First-principles data

When HgTe (cubic, F-43m) is measured, the formation enthalpy is -0.167 eV/atom (298 K). With PET-OMAD-S (machine-learned potential), we obtain for cinnabar HgTe (No. 152) a formation energy from the elements of -0.10 eV/atom.